Calculations on monoclinic P21/c Hf₀.₅Zr₀.₅O₂ with 6.25% cation-site La doping and 1.56% of O sites vacant for charge compensation (clamped to the polar phase's (111) plane at +2% biaxial strain, in its own lowest orientation, one quasi-random Hf15Zr15La2O63 cell) with r²SCAN+rVV10 (remark: not checked against measurements) yield a shortest edge of the pseudocubic cell of 4.993 Å, a middle edge of the pseudocubic cell of 5.150 Å and a longest edge of the pseudocubic cell of 5.342 Å.

With r²SCAN+rVV10, we obtain for the removal of one surface atom as SiBr2(g) on Br-exchanged Si(110):H (one H per top Si atom) with 2.4 H per nm² converted to Br (1.25 nm² cell) (remark: not checked against measurements; an upper bound) a removal energy (at the easiest site found, with any ligands taken from the surface) of 5.38 eV.

With r²SCAN, we obtain for an O atom (bonded to 2 Ga and 2 Zn; 3.57 Å from the defect) at interstitial H (charge +1; as a hydroxyl; nearest metals Zn at 2.3 Å, Zn at 2.6 Å, Zn at 2.6 Å, In at 2.7 Å and In at 2.8 Å) in amorphous In-Ga-Zn oxide (In:Ga:Zn = 1:1:2) (remark: not checked against measurements; a learned potential made the glass; without the cell's charged background, about 0.2 eV higher per unit of positive charge; with the core hole its sign may differ) an initial-state O 1s binding-energy shift (relative to its element's mean in the defect-free film) of 0.24 eV and an initial-state O 1s binding-energy shift (relative to the same atom without the defect) of -0.06 eV.

With scalar-relativistic r²SCAN, we obtain for a pair of neutral Li and Be atoms in vacuum (lowest electronic state found) an energy of the next electron configuration found above the lowest (0.1 Å apart) of 0.12 eV, an energy of the next electron configuration found above the lowest (0.2 Å apart) of 0.56 eV, an energy of the next electron configuration found above the lowest (0.3 Å apart) of 0.41 eV, an energy of the next electron configuration found above the lowest (0.35 Å apart) of 0.71 eV, an energy of the next electron configuration found above the lowest (0.4 Å apart) of 0.93 eV and an energy of the next electron configuration found above the lowest (1 Å apart) of 0.79 eV.

Calculations on Zr on W's site in 2H-WS2 (P63/mmc) with HSE06 (remark: less sure for a partly filled d or f shell) yield a transition level above valence band (0/-1) of 0.22 eV, a transition level below conduction band (0/-1) of 1.37 eV, a transition level above valence band (-1/-2) of 0.76 eV and a transition level below conduction band (-1/-2) of 0.83 eV.

Calculations on Al on the Si site (Al_Si) in beta-Si₃N₄ (net spin 1 μB at charge 0 and 0 μB at charge -1) with r²SCAN (remark: from an extrapolated curve; such barriers missed their lab check, and real ones can be far lower) yield a classical capture barrier from the configuration-coordinate curves (hole capture at charge -1) of 0.02 eV and a Marcus capture barrier (hole capture at charge -1) of 0.03 eV.

Calculations on CCHCHCHCHC* dissociation to 2 CHCHC* on Ir(111) with harmonic transition-state theory on r²SCAN+rVV10//rev-vdW-DF2 (remark: the same calculation in rev-vdW-DF2 missed its lab check on barriers) yield a log10 of the forward rate constant in s⁻¹ (200 °C) of -3.6, a log10 of the forward rate constant in s⁻¹ (300 °C) of -0.6, a log10 of the forward rate constant in s⁻¹ (400 °C) of 1.6 and a log10 of the backward rate constant in s⁻¹ (300 °C, per site at unit coverages) of 2.2.

Calculations on polar orthorhombic (Pca21) Hf₀.₅Zr₀.₅O₂ with Ge on 6.25% of the cation sites ((001) film at +1% biaxial strain, one quasi-random Hf15Zr15Ge2O64 cell, single domain, axis 1 the long one and 3 along the polarization as counted from fluorite) with LDA (remark: not checked against measurements) yield a piezoelectric constant d33,f of a clamped film (along its normal) of -5.39 pm/V.

Calculations on an O atom (neighbours Ga at 1.82 Å (which has 3 O), Zn at 1.88 Å (3 O), Zn at 1.90 Å (4 O); 2.79 Å from the defect) at an O vacancy (charge +1; the missing O was bonded to 2 Ga and 1 Zn; nearest metals Ga at 1.7 Å, Ga at 1.7 Å, Zn at 2.0 Å, Zn at 3.1 Å and Zn at 3.5 Å) in amorphous In-Ga-Zn oxide (In:Ga:Zn = 1:3:6) with r²SCAN (remark: a learned potential made the glass; this form is never the stable one in HSE06) yield a net s spin on the atom (in its PAW sphere) of 0.007 electrons and a net p spin on the atom (in its PAW sphere) of 0.048 electrons.

Calculations on gaseous SiClI (name: chloroiodosilylene) with ωB97X-D3(BJ) yield a Si-Cl distance of 2.069 Å, a Si-I distance of 2.446 Å and a Cl-Si-I angle of 101 degrees.

With r²SCAN+rVV10, we obtain for orthorhombic (oIII, Pca2_1) HfO₂ with 6.25% of its oxygen sites left vacant without charge compensation (stress-free, Hf32O60 cell, uniform polarization reversal with the polar and spacer layers swapping roles) (remark: this method missed its lab check; real films switch at far lower fields) an intrinsic coercive field from the path's steepest slope (forward) of 18.2 MV/cm and an intrinsic coercive field from the path's steepest slope (backward) of 11.9 MV/cm.

Calculations on AlN (P63mc) (wurtzite structure, under a constant hydrostatic tension of 2 GPa, in shear on (0001) along [1-100], other stresses relaxed, stress and strain counted from the hydrostatic state) with r²SCAN yield a true shear stress (at 1.4% shear strain) of 1.73 GPa, a true shear stress (at 3.5% shear strain) of 4.28 GPa, a true shear stress (at 7% shear strain) of 8.35 GPa, a true shear stress (at 10.5% shear strain) of 12.0 GPa, a true shear stress (at 14% shear strain) of 15.2 GPa and a true shear stress (at 17.5% shear strain) of 17.9 GPa.

With PBEsol on r²SCAN+rVV10 geometries, we obtain for a free-standing (101) film of 4 cation layers cut from anatase (I41/amd) TiO2 (2×1 cell, with 1 × (O replaced by 2 F) on each face per 39 Å² cell) (remark: not checked against measurements; these methods wrongly put other TiO2 phases below rutile) an energy relative to the bulk rutile (P42/mnm) phase and free HF and H2O at 0 K of -50.0 meV per cation and an energy of the crystal that it was cut from relative to the bulk rutile (P42/mnm) phase of -63.4 meV per cation.

Calculations on an isolated slab with 12 metal-atom layers built from bulk ferroelectric Pca21 ZrO₂ in the (001) orientation (polar axis c, 1×2 cell, with 1 × (O²⁻ added on the positive face and O²⁻ taken off on the negative face) per 53 Å² cell) with PBEsol on r²SCAN+rVV10 geometries (remark: not checked against measurements) yield a surface energy (mean of both faces) of 1.8 J/m2, an energy relative to the bulk monoclinic (P21/c) phase of 298.9 meV per cation, an energy of the crystal that it was cut from relative to the bulk monoclinic (P21/c) phase of 52.3 meV per cation and a vacuum level at the polarization's positive face minus that at its negative face of -0.26 eV.

With r²SCAN+rVV10, we obtain for adsorbed H₂ on fluorinated monoclinic-phase HfO₂(001) with a bridging F density of 7.6 nm⁻² (coverage 0.95 per nm², intact) (remark: not checked against measurements; one of several forms of this termination; the surface is metastable, as it has a lower form) an adsorption energy (negative if bound) of -0.22 eV.

With r²SCAN+rVV10, we obtain for one Zn atom on free-standing monolayer 1H-MoSe2 with one Mo vacancy (at the transition state for passing through) a distance from the sheet's mid-plane of 0.28 Å, a Bader charge of Zn of 0.83 e, a Hirshfeld moment of Zn of 0.05 μB, a net spin moment of 2 μB, a shortest Zn-Se distance of 2.49 Å and a deformation energy of the sheet of 0.37 eV.